Simulation summary

| Formula | System | Method | Remark | Result |
|---|---|---|---|---|
| am-SiO2 with 4.1 F per nm² of surface | ligand transfer F* + SnCl4 → Cl* + SnFCl3, which hands Cl to a top Si atom (originally bonded to 3 O and 1 F), A = 1.45 nm² per surface cell | transition-state theory on r²SCAN+rVV10 | this method missed its lab check on barriers; one patch of a glass that a learned potential made; the surface is metastable, as it has a lower form | log10(rate/s⁻¹) per free site, from the gas at 1 Torr and 150 °C -11.8; log10(rate/s⁻¹) per free site, from the gas at 1 Torr and 250 °C -9.5; log10(rate/s⁻¹) per free site, from the gas at 1 Torr and 350 °C -7.9; log10(k/s⁻¹) from the adsorbed state at 150 °C -6.7; log10(k/s⁻¹) from the adsorbed state at 250 °C -3.2; log10(k/s⁻¹) from the adsorbed state at 350 °C -0.9 |
| H/Si(001)-(2×1) surface | reaction GeH3SiH3(g) + H* → GeH3* + SiH4(g) (exchange with a surface group; the molecule's Ge atom gives one of its own H atoms to the leaving group, and takes the surface's) at a surface Si atom, lateral cell size 2.36 nm² | transition-state theory on HSE06-D3(BJ)//r²SCAN+rVV10 | not checked against measurements | log10(r/s⁻¹) per free site from the gas at 1 Torr and 400 °C -6.4; log10(r/s⁻¹) per free site from the gas at 1 Torr and 600 °C -4.3; log10(r/s⁻¹) per free site from the gas at 1 Torr and 800 °C -2.9; log10(r/s⁻¹) per free site from the gas at 1 Torr and 1000 °C -2.0; log10(k/s⁻¹) from the adsorbed state at 400 °C 1.0; log10(k/s⁻¹) from the adsorbed state at 600 °C 3.8 |
| a-Si3N4 with 4.3 NH2/nm² and 4.3 NH/nm² | etch step (*N)SiF3 + HF(g) → *NH + SiF4(g) (HF breaking the last Si-N back bond; once the site has reacted with 2 HF), Si site with initial Si-F bond lengths of 1.57, 1.58 and 1.59 Å and Si-N of 1.68 Å, cleavage of the 1.68 Å bond, 1.16 nm² surface cell | transition-state theory on RPBE//r²SCAN+rVV10 | r2SCAN+rVV10 missed its lab check on barriers; a higher saddle may lie on the way; its edge-sharing tetrahedra may be unusually reactive; one patch of a glass that a learned potential made; one site of one small amorphous model; the reference surface relaxed to a lower form; the surface is metastable, as it has a lower form | log10(r/s⁻¹) for barrier crossing per vacant site from the gas at 1 Torr and 250 °C -11.8; log10(r/s⁻¹) for barrier crossing per vacant site from the gas at 1 Torr and 600 °C -6.0; log10(k/s⁻¹) for barrier crossing from the adsorbed state at 25 °C -20.0; log10(k/s⁻¹) for barrier crossing from the adsorbed state at 250 °C -6.1; log10(k/s⁻¹) for barrier crossing from the adsorbed state at 600 °C 1.3 |
| H-Ge(100) surface (2×1, 1 H on each dimer atom) | etch step (*Ge)2(*GeH)Ge• + CF4(g) → (*Ge)2(*GeH)GeF + CF3(g) (the dangling bond taking F from CF4), 1.28 nm² slab model | transition-state theory on rev-vdW-DF2//r²SCAN+rVV10 | r2SCAN+rVV10 missed its lab check on barriers; semilocal DFT tends to lower or remove radicals' barriers | log10(r/s⁻¹) for barrier crossing per vacant site from the gas at 1 Torr and 25 °C -15.9; log10(r/s⁻¹) for barrier crossing per vacant site from the gas at 1 Torr and 250 °C -7.5; log10(r/s⁻¹) for barrier crossing per vacant site from the gas at 1 Torr and 600 °C -2.7; log10(k/s⁻¹) for barrier crossing from the adsorbed state at 25 °C -8.1; log10(k/s⁻¹) for barrier crossing from the adsorbed state at 250 °C 1.0 |
| hydroxylated (0001) surface of α-Al2O3 with a bridging OH density of 15.3 nm⁻² | reaction CoCp(CO)2 → Co(C5H5)(CO)* + CO (neutral ligand's displacement), lateral cell area of 1.37 nm² | transition-state theory on r²SCAN+rVV10 | not checked against measurements; a spin crossing wasn't calculated; a structure isn't fully relaxed; its electronic state is in doubt | log10(rate/s⁻¹) per free site from the gas at 1 Torr, 100 °C -12.8; log10(rate/s⁻¹) per free site from the gas at 1 Torr, 200 °C -9.9; log10(rate/s⁻¹) per free site from the gas at 1 Torr, 300 °C -8.0; log10(rate/s⁻¹) per free site from the gas at 1 Torr, 400 °C -6.6; log10(k/s⁻¹) from the adsorbed state at 100 °C -10.2; log10(k/s⁻¹) from the adsorbed state at 200 °C -5.1 |
| otherwise uncovered (10-10) surface of InN | reaction In(CH3)3(g) + NH2* → NH(In(CH3)2)* + CH4(g) (exchange with a surface group; the two bonds swap partners) at a surface In atom, neighbouring N atom carrying H, lateral cell area 1.61 nm² | transition-state theory on HSE06-D3(BJ)//r²SCAN+rVV10 | not checked against measurements; other bonds change too; the surface rearranged as it relaxed | log10(rate/s⁻¹) per free site from the gas at 1 Torr, 550 °C 4.1; log10(rate/s⁻¹) per free site from the gas at 1 Torr, 700 °C 3.5 |
| AlN(0001) surface, elsewhere covered by H | reaction N2H4(g) + C2H5* → N2H3* + C2H6(g) (exchange with a surface group; the molecule's H atom bonds to the surface group's C atom, and the rest of the molecule stays on the surface) at a surface Al atom, H on three top atoms in four, a neighbouring Al bears H, 1.00 nm² cell | transition-state theory on r²SCAN+rVV10 | not checked against measurements; the surface rearranged as it relaxed | log10(r/s⁻¹) per free site from the gas at 1 Torr and 1600 °C 4.4; log10(k/s⁻¹) from the adsorbed state at 1100 °C 7.5; log10(k/s⁻¹) from the adsorbed state at 1350 °C 8.3; log10(k/s⁻¹) from the adsorbed state at 1600 °C 8.9 |
| Si0.5Ge0.5(100)-(2×1), with one H on each dimer atom | etch step (*Ge)(*Si)(*SiH)GeF + HF(g) → (*Ge)(*Si)GeF2 + *SiH2 (HF breaking the Ge-Si dimer bond), at the Ge that starts bonded to F at 1.77, Si at 2.40, Si at 2.46 and Ge at 2.44 Å, whose 2.46 Å bond breaks, 1.22 nm² cell | transition-state theory on HSE06-D3(BJ)//r²SCAN+rVV10 | r2SCAN+rVV10 missed its lab check on barriers; one random arrangement of the alloy | log10(r/s⁻¹) for barrier crossing per vacant site from the gas at 1 Torr and 25 °C -16.1; log10(r/s⁻¹) for barrier crossing per vacant site from the gas at 1 Torr and 250 °C -7.9; log10(r/s⁻¹) for barrier crossing per vacant site from the gas at 1 Torr and 600 °C -3.3; log10(k/s⁻¹) for barrier crossing from the adsorbed state at 25 °C -14.0; log10(k/s⁻¹) for barrier crossing from the adsorbed state at 250 °C -2.5; log10(k/s⁻¹) for barrier crossing from the adsorbed state at 600 °C 3.6 |